First-principles data

Calculations on Sn$_{2}$Zn$_{2}$AsP$_{3}$ (C2) with DFT-r2SCAN yield a B$_{0}$ of 71 GPa. With DFT-r2SCAN, we obtain for Pd32Ga3Te9 (R3) a B$_{0}$ of 142 GPa.